compound & symmetry & system & method & work function [eV] & observed \\
\hline
CaPtCd & Pnma & (100) surface & r²SCAN & 2.81 & - \\
MoSi$_{2}$Zr$_{2}$ & P4/mbm & (221) face & r²SCAN & 4.05 & - \\
HfPd5Si & P4/mmm & (113) surface & r²SCAN & 4.82 & - \\
NiPd$_{3}$Si$_{4}$ & P2$_{1}$/m & (011) face, NM calculation & r²SCAN & 4.75 & - \\
AlNdPt$_{2}$Si & P4/nmm & (100) face & r²SCAN & 4.02 & - \\
TbNi4Si(221) surface & Cmmm, no. 65 & spin-unpolarized & r²SCAN & 3.91 & - \\
Hf$_{4}$O & Cmce & (021) face & r²SCAN & 3.34 & - \\
AsCoHLa & P4/nmm & (101) face & r²SCAN & 3.89 & - \\
WNi3 & Pmmn & (100) surface, no spin & r²SCAN & 5.19 & - \\
Cd$_{2}$Rh$_{3}$Sn & Cmmm & (151) face & r²SCAN & 4.38 & - \\
Ru$_{2}$Ta & Pnma & (210) face & r²SCAN & 4.60 & - \\
Pd & Fm-3m & (211) surface & r²SCAN+rVV10 & 5.07 & Pd (Fm-3m): work function = 5.12 eV (given as minus the chemical potential of the bulk metal) \\
Bi$_{3}$CuZr$_{5}$ & P6$_{3}$/mcm & (0001) face & GGA-PBEsol & 3.45 & - \\
Ge$_{2}$Y$_{3}$ & P4/mbm & (100) face & r²SCAN & 3.25 & - \\
Tb2PtZn & Fm-3m & (211) surface & r²SCAN & 3.13 & - \\
Fe$_{3}$GaNi$_{4}$ & I4/mmm & (112) face & r²SCAN & 4.43 & - \\